First-principles data

Crystal	Symmetry	System	Method	Result
rhombohedral Rb2Hg3Sn2F12	R-3	-	r²SCAN+rVV10 with independent particles and HSE06's gap, where absorption reaches 1 per μm	E(α = 1 μm⁻¹) 3.19 eV
Rb3Cu3Sb2	R-3m	no spin	hybrid DFT (HSE06)	ΔHf -0.3 eV atom⁻¹
orthorhombic CsNbSe3	Cmc21	-	r²SCAN+rVV10	crystal density 5.09 g/cm^3; energy relative to competing phases 6 meV atom⁻¹; cohesive energy per atom 4.30 eV atom⁻¹; total density of states (TDOS) at EF 0.11 per eV per atom
rhombohedral CdInCl3	R3m	-	G0W0 from r²SCAN	smallest direct energy gap from single-shot GW with r²SCAN orbitals and eigenvalues 4.73 eV; Eg,dir − Eg (G0W0 on r2SCAN) 0.98 eV